## CH2CH2CO* + O* -> CHCH2CO* + OH* on Ir (100)
rev-vdW-DF2 results
remark: this method missed its lab check
activation energy E_a (reference: reactants adsorbed separately): 0.98 eV

## Rh(1,5-cyclooctadiene)* + O* → Rh* + cyclo[CH(O)CH2CH2CHCHCH2CH2CH]* on the Rh(100) surface, cod: 1,5-cyclooctadiene
rev-vdW-DF2 results
remark: this method missed its lab check; the saddle is only one stage's, and another may be higher; DFT didn't follow the whole path
activation energy E_a (reference: reactants adsorbed separately): 1.99 eV